Formula	Symmetry	Case	Method	Remark	Result
single arsenic vacancy near the interface of fully strained In₀.₅Al₀.₅As on (001)-oriented In₀.₅Ga₀.₅As	-	9.5 Å from interface 2 on the In₀.₅Ga₀.₅As side, at a site with 2 Ga and 2 In nearest neighbours	TASK	one site in one model; shallow levels aren't counted	stable charge state at the VBM of In₀.₅Ga₀.₅As 1 e; q(E_F = E_CBM), In₀.₅Ga₀.₅As -1 e
hydrogen-terminated silicon (110) with one Si-H bond per top-layer atom	-	etch step (*Si)(*SiH)Si(OH)2 + H2O(g) → (*SiH)Si(OH)3 + *SiH (H2O breaking the Si-Si back bond; once the site has reacted with 1 H2O), A_cell = 1.25 nm²	HSE06-D3(BJ)//r2SCAN+rVV10 with a ωB97M-V cluster correction	not checked against measurements	reactant adsorption energy (negative if bound) -0.45 eV; reaction energy from separated reactants to product -1.58 eV
amorphous In-Ga-Zn-O (In:Ga:Zn = 2:1:2)	-	O atom (bonded to 1 In, 1 Ga and 2 Zn; to 1 Ga and 2 Zn without the defect; 3.77 Å from the defect) at an O vacancy holding two H (charge +2; as one H on metal and a hydroxyl; the missing O was bonded to 1 In, 1 Ga and 1 Zn; nearest metals Ga at 1.7 Å, In at 2.3 Å, Zn at 2.4 Å, In at 3.3 Å and Zn at 3.4 Å)	LAK on r2SCAN geometries	such values missed their lab check; a learned potential made the glass	¹⁷O QCC (C_Q) 1.41 MHz
Al vacancy close to the Si₃N₄/Al₀.₂₅Ga₀.₇₅N interface for the two polar orientations of Al₀.₂₅Ga₀.₇₅N	-	depth 1.4 Å in Al₀.₂₅Ga₀.₇₅N, interface 2 = N-polar (0001̄) Al₀.₂₅Ga₀.₇₅N meeting Si₃N₄, 4 N nearest neighbours	TASK	one site in one model; includes a wider rearrangement of the stack; not converged with the cell's size; the same calculation in HSE06 missed its lab check	(-1/-2) charge transition level above the VBM of Al₀.₂₅Ga₀.₇₅N 0.82 eV; (-2/-3) charge transition level above the VBM of Al₀.₂₅Ga₀.₇₅N 1.88 eV
amorphous GeSe	-	reaction Ge-Se + HF → Ge-F + H-Se of one molecule with one Ge-Se bond, at one 2.4 Å bond picked for a low product, with the attacked Ge bonded to 4 Se, and the leaving Se to 2 Ge at an angle of 94° to the bond, with the molecule beside it, before it reacts	r2SCAN+rVV10	a learned potential made the glass	Bader charge on the attacked Ge atom 0.98 e; q_Bader(leaving Se) -0.45 e; QTAIM charge of the molecule's F atom -0.82 e; net Bader charge on the transferring H 0.69 e
H interstitial in amorphous In-Sn-Zn-O (In:Sn:Zn = 3:1:2)	-	mean of the samples	DFT-r2SCAN	a learned potential made the glass; not checked against measurements; the RPA puts such levels lower in energy; some of its traps are shallow in r2SCAN, and may ionise in a larger cell	(+1/-1) charge transition level below the conduction band minimum, between the most stable site of each charge state -0.92 eV
amorphous In-Ga-Zn-O (In:Ga:Zn = 1:1:4)	-	O atom (bonded to 1 In and 3 Zn; 3.11 Å from the defect) at interstitial H (charge -1; as H on metal; nearest metals Zn at 1.6 Å, Ga at 2.2 Å, Ga at 2.6 Å, Ga at 3.0 Å and Zn at 3.1 Å)	DFT-r2SCAN	such values missed their lab check; a learned potential made the glass; usually not the lowest form at this charge; includes a lasting rearrangement of the glass	¹⁷O QCC (C_Q) -3.64 MHz; quadrupolar asymmetry parameter η_Q 0.28
(2×1)-reconstructed Ge(100) surface with one Ge–OH and one Ge–H per dimer, all Ge–OH on the same side of the row	-	F atom (in F2N; bonded to N; one of 2 alike) of reacted NF3 (split into F2N (on Ge) and F (on Ge)), adsorbate coverage of 0.78 per nm²	HSE06 ΔSCF on r2SCAN+rVV10 geometries	other products may be lower; less sure, as electrons probably drifted into a level that the hole pulls down	F 1s core ionization energy (relative to the vacuum level of the surface with no adsorbate, calibrated using one experimental peak) 690.82 eV
wurtzite ZnO co-doped with Na (16.7% of cation sites) and Y (16.7% of cation sites)	-	fully relaxed, single Zn₃₂Na₈Y₈O₄₈ SQS	r2SCAN+rVV10	the same calculation in HSE06 missed its lab check	calculated E_gap (counting any defect levels) 1.47 eV
HfC	Fm3̄m, cubic	Cl trapped at a vacancy of C, Cl coordinated by 6 Hf, vacancy formation energy included, Cl referenced to Cl₂ gas and removed C to elemental C	RPBE on rescaled r2SCAN geometries	not checked against measurements	energy of solution ΔE_sol (ZPE not included) 0.94 eV; solution energy including r2SCAN zero-point energy 0.99 eV
non-crystalline Na₂Si₂O₅	-	one Ar atom, lowest-energy site in one cell, centered 3.01 Å from the nearest atom of the pristine glass, shortest contact Ar–Na 3.04 Å	r2SCAN+rVV10	not checked against measurements; a learned potential made the glass	dissolution energy (referenced to the free gas, negative if favorable) -0.25 eV; ZPE correction to E_sol 0.01 eV
α-cristobalite SiO2(101) with 4.9 single silanols per nm²	-	band of the rock of CH3 bonded to Si (mixed with the antisymmetric Si-C stretch of CH3 bonded to Si; the 2nd highest in wavenumber of 3 such; 2 modes per cell) at the reacting site before the step O-SiMe3* + SiH(NMe2)3 → O-SiH(NMe2)2* + SiMe3(NMe2) (earlier: SiMe3(NMe2) binds at O-H and loses NMe2 as HNMe2), 1.6 nm² cell	r2SCAN+rVV10	not checked against measurements	IR intensity per cell with the field normal to the surface 0.1 km/mol
hexagonal BN	-	C_{B}–C_{N} pair, at the measured lattice, charge -1, spin 1/2, about C2v symmetry, nucleus: N with 1 C at 1.42 Å and 2 B at 1.44 to 1.46 Å, 1.42 Å from the atom with the most spin, mean of 2 alike	DFT-HSE06	-	¹⁴N principal hyperfine coupling constant (smallest in magnitude) -6.63 MHz; ¹⁴N A-tensor eigenvalue of intermediate magnitude -6.81 MHz; largest-magnitude principal value of the ¹⁴N hyperfine tensor -6.91 MHz; core contribution to A_iso(¹⁴N) 0.95 MHz
amorphous In-Ga-Zn oxide (In:Ga:Zn = 2:1:3)	-	O atom (of a hydroxyl; neighbours Zn at 1.99 Å (which has 4 O), Zn at 2.13 Å (4 O), Zn at 2.16 Å (5 O); H at 0.987 Å; 0.99 Å from the defect) at interstitial H (charge +1; as a hydroxyl; nearest metals Zn at 2.3 Å, Zn at 2.5 Å, Zn at 2.5 Å, Zn at 2.6 Å and Ga at 2.8 Å)	LAK on r2SCAN geometries	such values missed their lab check; a learned potential made the glass	¹⁷O QCC (C_Q) -4.92 MHz; quadrupolar asymmetry parameter η_Q 0.49
amorphous gallium-zinc oxide (1:5 Ga:Zn)	-	O atom (neighbours Ga at 1.85 Å (which has 3 O), Ga at 1.93 Å (5 O), Zn at 2.10 Å (4 O), Zn at 2.20 Å (4 O); 2.34 Å from the defect) at an O vacancy with one H 2.4 Å away (charge 0; as H on metal; the missing O was bonded to 1 Ga and 3 Zn; the metals nearest to the vacant site are Ga at 1.7 Å, Zn at 2.1 Å, Zn at 2.1 Å, Zn at 2.5 Å and Ga at 3.2 Å)	LAK on r2SCAN geometries	a learned potential made the glass; this form is never the stable one in HSE06	s-projected atomic spin population (PAW sphere) 0.007 electrons; l = 1 projected spin population in the atom's PAW augmentation sphere 0.069 electrons
non-polar orthorhombic (Pbcn) HfO2 with S on 6.25% of the anion sites	-	relaxed lattice, Hf₃₂O₆₀S₄ simulation cell	HSE06 on r2SCAN+rVV10 geometries	not checked against measurements	highest occupied state relative to that of the ferroelectric Pca2_1 phase (anion alignment) -0.47 eV; CBM relative to the polar Pca21 phase's CBM, anion-aligned 0.23 eV
single Ti adatom on 1L-MoTe₂	-	-	r2SCAN+rVV10	this method missed its lab check on barriers	activation energy for adatom hopping along the easiest direction 0.381 eV
interstitial O atom in the vicinity of the a-HfO₂/a-SiO₂ interface	-	4.0 Å inside a-SiO₂ from interface 1, coordinated by 2 O (q = +2) or 3 Hf (q = -2), E_F = E_V of a-HfO₂, O₂ molecule reference	DFT-r2SCAN	one site in one model; the defect moves or rebonds away from this site; not checked against measurements	formation energy (q = 0) 1.40 eV
amorphous In-Zn oxide (In:Zn = 1:5)	-	O atom (bonded to 1 In and 3 Zn at 1.99 to 2.15 Å), defect-free, quenched sample 4	r2SCAN with semicore states	such values missed their lab check; a learned potential made the glass	¹⁷O QCC (C_Q) -1.82 MHz
added fluorine atom in amorphous Ir₄₅Ta₅₅	-	one cell, most stable site, distances to neighboring Ta atoms 2.13, 2.22 and 2.22 Å, without ZPE correction	RPBE on rescaled r2SCAN geometries	not checked against measurements; a site's energy may be too low, if the glass itself settled; a most stable site has a host atom moved to another place, and a lower one may have been missed; a learned potential made the glass	solution energy per atom at the most stable site relative to F₂ gas -2.08 eV
wurtzite AlN	-	Ga_{Al}–v_{N} pair, charge +2, spin 1/2, about Cs symmetry, nucleus: Al with 3 N at 1.83 to 1.84 Å, 3.39 Å from the atom with the most spin, mean of 2 alike	PBEsol on HSE06 geometries	the isotropic part lacks core polarization	²⁷Al isotropic hyperfine coupling constant 50.9 MHz; ²⁷Al anisotropic hyperfine constant b (A∥ = a + 2b) 10.6 MHz
a-InGaZnO₄ obtained at a quenching rate of 3 K ps⁻¹	-	O atom (bonded to 1 In, 1 Ga and 2 Zn; 3.63 Å from the defect) at an O vacancy holding one H (charge -1; as H on metal; the missing O was bonded to 1 In, 1 Ga and 1 Zn; nearest metals Zn at 1.7 Å, In at 2.0 Å, Ga at 2.6 Å, Ga at 3.4 Å and Ga at 3.6 Å)	LAK on r2SCAN geometries	such values missed their lab check; a learned potential made the glass; metals trap two of the electrons, and in HSE06 such forms are almost never as stable as charge +1	¹⁷O QCC (C_Q) 2.01 MHz
zinc-blende CdTe	F-43m	F on Te's site, charge +1, C2v symmetry	DFT-r2SCAN	-	mean F–Cd distance over 2 neighbors of the defect F atom in a 64-site cell with one k-point 2.212 Å; net spin magnetic moment 0 Bohr magnetons
argutite (GeO₂)	-	W_{Ge} center, net magnetization 1 μB (q = +1), 2 μB (q = 0)	DFT-r2SCAN	one charge would lose its carrier to a band	configuration-coordinate difference ΔQ between the q = +1 and q = 0 equilibrium geometries 0.81 amu^½ Å; maximum displacement of any atom between the q = +1 and q = 0 geometries 0.05 Å
bixbyite In₂O₃	Ia3̄, cubic	Re_{In} center, 6-coordinate In site, mean In–O bond length 2.18 Å, spin-only moments 2 μB (charge +2) and 3 μB (charge +1), charge +2 in a higher-lying local minimum	HISS	such barriers missed their lab check, and real ones can be far lower	classical barrier for electron capture at charge state +2 (configuration-coordinate diagram) 0.03 eV; ΔE_b for e⁻ capture (Marcus), initial charge state +2 0.04 eV
Fe_i in a-SiCN:H ([H] = 39 at.%)	-	charge state q = 0, lowest-energy site per supercell, averaged over supercells	PBEsol on r2SCAN geometries	not checked against measurements; the glass is a bond-switching model	solution energy with respect to elemental bulk Fe 2.87 eV; solution energy (atomic Fe reference) -2.79 eV
solution-phase reaction H₂O + Al(OH)₂(AsH₂)(H₂O) → AsH₃ + Al(OH)₃(H₂O) (solvent: water)	-	purely implicit solvation in pure water, undissociated molecules at 1 M	PBE0-D3(BJ)/SMD//B3LYP-D4	checked against only a few measurements	ΔG of reaction (25 °C) -73.0 kJ/mol
zircon-type ZrSiO₄	-	Ruᵢ center	DD-RSH-CAM	a lower state may be missing; a charge may not be stable; the carriers may be the host's own; a further charge may be stable; this method missed its lab check	lowest charge state that is stable -4 e
Rh_Ni defect 1.4 Å beneath the Al-terminated (100) surface of NiAl	-	-	r2SCAN+rVV10 on rescaled rev-vdW-DF2 geometries	the same calculation in rev-vdW-DF2 missed its lab check on pure metals	energy change on moving the impurity to this site from an equivalent site 4.3 Å below the surface -0.07 eV
one C atom replacing Si in the vicinity of the SiO₂/4H-SiC(11̄00) interface	-	1.3 Å into the 4H-SiC from interface 2, at a site bonded to 3 C + 1 O, Fermi level at the VBM of 4H-SiC, against graphite and Si	DFT-HSE06	one site in one model; not checked against measurements	formation energy (q = +1) 4.91 eV; formation energy (q = 0) 4.63 eV; formation energy (q = -1) 8.67 eV; formation energy (q = -2) 12.12 eV
amorphous In-Ga-Zn-O (In:Ga:Zn = 3:2:1)	-	Ga atom (bonded to 4 O; 3.02 Å from the defect) at interstitial H (charge -1; as H on metal; nearest metals In at 1.8 Å, In at 2.2 Å, Ga at 3.0 Å, Zn at 3.6 Å and In at 3.7 Å)	LAK on r2SCAN geometries	such values missed their lab check; a learned potential made the glass; usually not the lowest form at this charge; includes a lasting rearrangement of the glass	⁷¹Ga C_Q -22.5 MHz
β-Si₃N₄(0001) slab terminated by 6.0 NH₂ and 6.0 NH per square nanometer of surface	-	C atom (in a molecule with no bond to the surface; bonded to 3 H and N; one of 4 alike) of intact adsorbed Hf(NEtMe)4, adsorbate coverage of 0.67 per nm²	HSE06 ΔSCF on r2SCAN+rVV10 geometries	not checked against measurements	C 1s CLS referenced to C bonded to 3 H and N in free Hf(NMeEt)4, average of 4 like atoms -1.16 eV